Calculated properties

Calculations on Ir₄Ho₃Na₂Ge₁₀ [P4/mbm] (face: (0 0 1)) with r²SCAN yield a {001} Wulff area fraction of 3 %.
With r²SCAN, we obtain for tetragonal DyOCl (face: (0 0 1)) a {001} Wulff area fraction of 70 %.